Formula & Symmetry & System & Functional & Remark & Result \\
\hline
Hf$_{2}$IrAl$_{3}$ & #166 & - & PBEsol & - & DOS within ~0.4 eV of E$_{F}$ 0.661 states/eV per atom \\
Cr12Fe2Ru & I4/m & - & PBEsol & - & formation enthalpy 0.1 eV/atom \\
NbWSiC3 & P3m1 & neutral Si-on-W antisite, 24-atom cell & r²SCAN & - & DOS within ~0.4 eV of E$_{F}$ 0.323 states/eV per atom \\
V$_{8}$Mo$_{3}$WNi$_{4}$ & #139 & - & BEEF-vdW & doubtful: it includes the strain energy of another functional's geometry & enthalpy of mixing ΔH$_{mix}$ from the P4/mmm end members V$_{2}$MoNi and V$_{2}$WNi 0.067 meV/atom \\
Zr$_{3}$RuFe$_{2}$ & #123 & - & PET-OMat-S (machine-learned potential) & - & frequency of the lowest Γ-point optical mode (negative values denote imaginary frequencies) 74.58 1/cm \\
Ca$_{2}$RuIr$_{3}$Si$_{4}$ & #115 & Sr$_{\mathrm{Ca}}$, 1 in every 8 substituted & vdW-DF-C09 & doubtful: it includes the strain energy of another functional's geometry & substitutional energy 0.3 eV \\
CdSn$_{4}$Se$_{5}$ & #87 & (100)-oriented surface, 18.6 Å thin film & HSE06 & doubtful: the cells may differ in a second way, such as a distortion that only some of them made, so their differences needn't come from the stated change & calculated min. direct gap 1.314 eV \\
HfVS$_{2}$Se$_{2}$ & - & Te$_{\mathrm{Se}}$ (next to 2 Hf and 1 V) in a sheet, 1 in every 12 substituted & PBEsol & doubtful & WF 5.5 eV \\
Nb$_{2}$MoWS$_{6}$Se$_{2}$ & #1 & - & r2SCAN-L & - & DOS within ~0.4 eV of E$_{F}$ 0.456 states/eV per atom \\
VW$_{3}$ & #225 & - & PBEsol+DMFT & - & largest persistent d-electron local moment in the paramagnet 0.059 μ_B; largest instantaneous d-shell magnetic moment 1.787 μ_B; quasi-particle mass in units of the bare band mass 1.064 \\
MnFe6Al5 & - & (010) film, about 12 Å thick ({110} on the underlying cubic axes) & PBEsol & - & DOS within ~0.2 eV of E$_{F}$ 1.166 states/eV per atom; spin polarisation near the Fermi level -13.63 %; max. atomic spin moment m$_{s}$ 1.883 μ_B \\
La$_{2}$Au$_{3}$ZnGa$_{4}$ & #115 & La$_{\mathrm{Au}}$[0] (4-fold site), 30 atoms per supercell, pure elements as reference & HSE06 & doubtful: it includes the strain energy of another functional's geometry & formation energy 2.1 eV \\
Hg$_{4}$ZnSe$_{4}$Te & #44 & (100)-oriented surface, 8.6 Å thin film & HSE06 & - & CBM depth below vacuum 4.4 eV \\
Sn$_{2}$GeSi$_{2}$ & #12 & (100)-oriented surface, 10.4-Å-thick slab passivated with hydrogen & HSE06 & doubtful: it includes the strain energy of another functional's geometry & γ (relative to bulk and molecular H$_{2}$) 0.293 J m-2 \\
MgGe2I6 & C2/m & sheet, 1 layer & HSE06 & - & calculated band gap E$_{g}$ 3.0 eV \\
SrCa$_{2}$Zn$_{2}$Si$_{2}$ & #166 & (11-20)-oriented surface, 10.4 Å thin film & r²SCAN & - & surface energy per unit area 1.0 J m-2 \\
Sc7Hf2 & P-31m & Y substituting for Sc (next to 2 Hf and 10 Sc), 4.76% Y & WC & - & DOS within ~0.4 eV of E$_{F}$ 1.620 states/eV per atom \\
YSc4AlN6 & C2/m & (100) surface, 4.7 Å film & r²SCAN & doubtful: the cell's symmetry or starting geometry may have kept it from a lower structure & surface energy per unit area 3.2 J m-2 \\
RbTaP2O8 & C2/m & neutral Ta interstitial, 36-atom cell, from the pure elements & SevenNet-l3i5 (machine-learned potential) & - & formation energy 4.0 eV \\
Fe$_{2}$Co$_{3}$Ge & #164 & Co$_{\mathrm{Fe}}$[0], 36 atoms per supercell & GAM & doubtful & DOS within ~0.4 eV of E$_{F}$ 0.591 states/eV per atom; spin polarisation near the Fermi level -50.92 % \\
Hf$_{3}$S$_{5}$Te & #157 & ultrathin sheet, N = 2 layers & HSE12 & - & CBM depth below vacuum 4.7 eV \\
Ca3Ga2Ge2 & Immm & (010) surface, 8.9 Å film & r²SCAN & - & surface energy per unit area 1.1 J m-2 \\
PrCoGe & #129 & - & BEEF-vdW & doubtful & calculated band gap E$_{g}$ 0.0 eV \\
Y$_{2}$Pt$_{4}$Ge$_{3}$Si & #115 & Ge$_{\mathrm{i}}$[0], 30 atoms per supercell & PBEsol & - & DOS within ~0.4 eV of E$_{F}$ 0.335 states/eV per atom \\
MgCu2GeSe4 & I-42m & - & PET-OMat-S (machine-learned potential) & - & frequency of the lowest Γ-point optical mode (negative values denote imaginary frequencies) 57.72 1/cm \\
AgZnPS$_{4}$ & #82 & Ge$_{\mathrm{P}}$, 1 in every 5 substituted & PBEsol & - & substitutional energy 0.7 eV \\
CrTiWN$_{3}$ & #156 & O$_{\mathrm{i}}$[0], 24 atoms per supercell & r²SCAN & doubtful & maximum host-atom displacement 0.708 Å \\
Ga$_{3}$Al$_{5}$As$_{8}$ & #25 & In$_{\mathrm{Ga}}$ (site 1 of 2), 1 in every 6 substituted & r2SCAN+SOC & - & calculated largest spacing between adjacent energy levels near the Fermi level 1.553 eV; calculated energy separation between the highest filled and lowest empty states 1.553 eV \\
VSn$_{2}$S$_{6}$ & #148 & - & r2SCAN+D3(BJ) & - & DOS within ~0.2 eV of E$_{F}$ 0.361 states/eV per atom \\
CsTlO$_{2}$ & #166 & (11-20)-oriented surface, 5.3 Å thin film & revTPSS & - & ionization potential (IP) 4.0 eV \\
SrPtGe & P213 & (001) surface, 6.6 Å film & HISS & doubtful: it includes the strain energy of another functional's geometry & surface energy per unit area 1.1 J m-2 \\
TiTa$_{2}$VSi$_{8}$ & #5 & Va$_{\mathrm{Si}}$[0] (next to 4 Si, 2 Ta and 2 V), 36 atoms per supercell & HSE06 & - & DOS within ~0.4 eV of E$_{F}$ 0.295 states/eV per atom \\